Computed values

Within HSE06 on r2SCAN geometries, a Zn atom (bonded to 4 O; 3.71 Å from the defect) at an O vacancy holding one H (charge -1; as H on metal; the missing O was bonded to 1 In, 1 Ga and 2 Zn; nearest metals Zn at 1.6 Å, Zn at 1.8 Å, Ga at 2.2 Å, In at 2.3 Å and Zn at 2.6 Å) in amorphous oxide with a metal composition of In:Ga:Zn = 1:3:6 (remark: such values missed their lab check; a learned potential made the glass; it may ionize in a larger cell; metals trap two of the electrons, and in HSE06 such forms are almost never as stable as charge +1) is found to have a ⁶⁷Zn quadrupole coupling constant (C_Q) of 22.3 MHz.
Within r²SCAN, a Zn atom (bonded to 4 O; 3.38 Å from the defect) at an O vacancy (charge 0; the missing O was bonded to 2 In and 2 Zn; nearest metals Zn at 1.7 Å, In at 2.1 Å, In at 2.1 Å, Zn at 2.7 Å and Zn at 3.3 Å) in amorphous In-Zn oxide (In:Zn = 1:2) (remark: such values missed their lab check; a learned potential made the glass; it may ionize in a larger cell) is found to have a ⁶⁷Zn quadrupole coupling constant (C_Q) of 14.1 MHz and an asymmetry parameter of the nuclear quadrupole interaction of 0.76.
A Zn atom (bonded to 4 O; 3.88 Å from the defect) at interstitial H (charge -1; as H on metal; nearest metals Zn at 1.6 Å, Zn at 1.7 Å, Ga at 2.5 Å, Zn at 2.9 Å and Zn at 2.9 Å) in amorphous Ga-Zn oxide (Ga:Zn = 1:2) was studied in LAK on r2SCAN geometries (remark: such values missed their lab check; a learned potential made the glass; usually not the lowest form at this charge; includes a lasting rearrangement of the glass), where its ⁶⁷Zn quadrupole coupling constant (C_Q) equals -21.2 MHz.
A Zn atom (bonded to 4 O; 3.09 Å from the defect) at an O vacancy holding one H (charge +1; as H on metal; the missing O was bonded to 3 In; nearest metals In at 2.1 Å, In at 2.2 Å, In at 2.5 Å, Zn at 3.1 Å and Zn at 3.1 Å) in a-InZnO (In:Zn = 2:1) was studied in HSE06 on r2SCAN geometries (remark: such values missed their lab check; a learned potential made the glass), where its ⁶⁷Zn quadrupole coupling constant (C_Q) equals 26.3 MHz.